DFT results

We ran GGA-PBEsol on ordered AlP0.5As0.5 (No. 160) and found that its calculated electronic band gap is 1.31 eV.
We ran PBE+D3(BJ) on a (110)-oriented film of HgNa2O2 (t ≈ 7 Å, outermost Hg atoms replaced with Pb) and found that its valence band maximum below the vacuum level is 4.30 eV.
We ran PET-OMat-S (machine-learned potential) on Al2B3P5 (Cm) and found that its volume per atom is 15.0 Å3/atom.
When MoSi2-type AlAu2 (110) (4.7 Å thin film) is calculated with EAM (force field), the surface formation energy is 0.88 J m⁻².
We ran GGA-PBEsol on the (11-20) surface of ZnZrO3 (R3c) (7.9 Å film) and found that its mean nearest-neighbor separation is 1.970 angstrom, its slab thickness between the outermost nuclei is 7.367 angstrom and its minimum nearest-neighbour distance is 1.855 angstrom.
We ran PBE+rVV10L on a substitutional zirconium impurity at the vanadium site (Zr_V) (5-fold site) in VBiC2 (No. 156) (Zr doping level: 12.5%) and found that its electronic DOS in a window of about ±0.4 eV centered on the Fermi energy is 0.457 states/eV per atom.
When ordered W0.5Mo0.5SSe (No. 156) is calculated with PBE+D3(BJ), the a is 3.214 angstrom and the c is 12.44 angstrom.
We ran GGA-PBEsol on a neutral hafnium antisite on the silicon site (Hf_Si) (6-fold site) in Hf3Si3P8 (No. 5) (28-atom supercell) and found that its calculated energy gap between occupied and unoccupied states is 0.000 eV.